Compound & Space group & Case & Theory & Remark & Result & expt. \\
\hline
ScBN2 & P-6m2, No. 187 & - & rev-vdW-DF2 & - & mean atomic volume 15.2 Å^3/atom & - \\
WTa7 & P2/m, No. 10 & - & GGA-PBEsol & - & near-Fermi-level density of states (DOS, window half-width ≈ 0.2 eV) 1.139 states/eV per atom & - \\
ordered Cd0.5Zn0.5O & P3m1, No. 156 & [0001] axis strained by -3%, remaining dimensions unchanged & SevenNet-l3i5 (machine-learned potential) & without LO-TO splitting & highest phonon wavenumber at q = 0 (without LO–TO splitting) 540 1/cm & - \\
ordered PbZr0.5Ti0.5O3 & P4/mmm, No. 123 & - & GGA-PBEsol & - & mean atomic volume 13.1 Å^3/atom & - \\
AlPO4 (aluminum phosphate) & I-4, No. 82 & under biaxial strain of -2.25% in the (001) plane & DFT-LDA & - & E_strain 1.282 meV/atom; average in-plane normal stress (+ tensile, − compressive) -0.640 GPa & - \\
CO2 (carbon dioxide) & P6222, No. 180 & - & HSE06@PBE & - & calculated band-gap energy 8.46 eV & - \\
LiC & Immm, No. 71 & [001] axis strained by +3%, remaining dimensions unchanged & PBE+D3(BJ) & - & E_strain 2.679 meV/atom; uniaxial stress σ (positive in tension) 2.603 GPa & - \\
Cd2ZnF6 & Immm, No. 71 & at p = 12 GPa & rev-vdW-DF2 & doubtful & hole effective mass (harmonic mean over directions) 3.422 m0 & - \\
CaLaBi2O6 & Fm-3m, No. 225 & - & MACE-MPA-0 (machine-learned potential) & - & Hill-averaged shear modulus GH 34.12 GPa; Young's modulus E in the Hill approximation 92.13 GPa; single-crystal elastic constant C11 234.9 GPa; single-crystal elastic constant C12 35.96 GPa; single-crystal elastic constant C44 13.36 GPa; νH 0.350 & - \\
In3BN4 & Cmc21 & - & r2SCAN0 & - & calculated band-gap energy 2.03 eV & - \\
SnWS4 & P2/m, No. 10 & at p = 3 GPa & rev-vdW-DF2 & - & a 5.315 Å; lattice parameter b 3.409 Å; cell length c 6.523 Å; mass density 6.061 g/cc; mean distance to the closest neighbouring atom 2.435 Å; shortest bond length from S to its first coordination sphere 2.371 Å & - \\
EuGe2-type calcium disilicide & - & - & GGA-PBEsol & - & formation enthalpy -0.40 eV per atom & CaSi2 (C12, R-3m): formation enthalpy = -151 kJ/mol (298 K) \\